First-principles data

Ca2P2S6 [R-3] / r²SCAN+rVV10 / computed layer band gap: 3.22 eV
Cd4SeS3 [R3m], Nd on Cd's site, site 3a at 0 0 0.5 / r²SCAN+rVV10 with HSE06 band edges (remark: 4f levels left out) / transition level above valence band (+1/0): 1.69 eV / transition level below conduction band (+1/0): 0.02 eV
TiTaN2 [P4/mmm], dilute O solute on N's site / r2SCAN meta-GGA / heat of solution at saturation: 0.38 eV / change of volume: 1.5 Å³ per solute atom
Hf4TaC5 [R-3m], (10-11) surface, ending in half a plane of C over Hf, C, Hf, C and Ta / r2SCAN meta-GGA / outer atoms move out from slab middle (C): -0.14 Å
BaMg2P2 [No. 164], small hole polaron / r²SCAN+rVV10 (remark: no self-trapped carrier was found) / trapping energy: 0.00 eV
double perovskite La2MgPtO6, Mg vacancy / r²SCAN with HSE06 band edges (remark: further charges may be stable) / unpaired electrons (charge -1): 1 / unpaired electrons (charge -2): 0.00
BiMgVO5 [No. 14], Pb atom occupying a Bi lattice site / r²SCAN with HSE06 band edges / transition level above valence band (0/-1): 1.39 eV / transition level below conduction band (0/-1): 3.00 eV
Ga2VO4(011) surface [No. 74], outermost layer a half-occupied layer of Ga, subsurface Ga and O / r2SCAN meta-GGA / work function: 4.41 eV